Calculations on the Fe–N complex (Fe(Ga)–Nᵢ) in GaN (charge +1, spin 5/2, about C1 symmetry, nucleus: Fe with 5 N at 1.90 to 2.03 Å, part of the defect and with the most spin) with DD-PBE0 on HSE06 geometries (remark: transition-metal guests' couplings missed their lab check; a state with opposed spins is lower; not HSE06's ground state; the orbital term is left out, and may be large) yield an isotropic ⁵⁷Fe hyperfine coupling a of -10.8 MHz and an axial ⁵⁷Fe hyperfine coupling b (A∥ = a + 2b) of 2.33 MHz.